Simulation summary

With HSE06, we obtain for ZrV2C in P63/mmc an average volume per atom of 13.5 Å3/atom.